At the HSE06 ΔSCF on r2SCAN+rVV10 geometries level, a Cl atom (in Cl3Si; bonded to Si; Cl-Si 2.09 Å; one of 2 alike) of the adsorbed product of the step N-H* + SiCl4 → N-SiCl3* + HCl on AlN(101̄0) slab with each top Al terminated by a single NH₂ and each top N by a single H (adsorption density 1.08 nm⁻²) (remark: its lab check passed, but had no case like this; the product may have lower forms) shows a Cl 2p3/2 BE (vs. E_vac of the adsorbate-free surface, one-point calibration to experiment) of 203.11 eV.
At the HSE06 ΔSCF on r2SCAN+rVV10 geometries level, a Cl atom (bonded to Hf, and to Si of the surface) of intact adsorbed HfCl4 on bare Si(111), with adatoms and rest atoms (2×2) (coverage 0.65 per nm²) (remark: its lab check passed, but had no case like this; the real surface's full reconstruction is left out; partly dissociated, with a bond stretched by over 18%; at best metastable, as a reacted form is lower) shows a Cl 2p3/2 BE (vs. E_vac of the adsorbate-free surface, one-point calibration to experiment) of 204.12 eV.